Computed values

When the reaction Si-C + H2O → Si-OH + H-C of one molecule with one Si-C bond in H-containing amorphous SiBCN (8 at.% H, simulated as Si<sub>28</sub>B<sub>24</sub>N<sub>54</sub>C<sub>8</sub>H<sub>10</sub>) (for one representative 1.81 Å Si–C bond, attacked Si coordinated by 2 N and 2 C, leaving C by 2 B and 2 Si, at 81°, 104° and 132° to the breaking bond) is calculated with PBE0-D3(BJ) on r2SCAN+rVV10 geometries (remark: the glass is a bond-switching model; this glass's gap and easiest reactions may be those of defects; the attacked bond doesn't fully break), the computed HOMO–LUMO gap of the transition-state cell at Γ is 4.24 eV and the computed Γ-point band gap of the product supercell is 4.24 eV.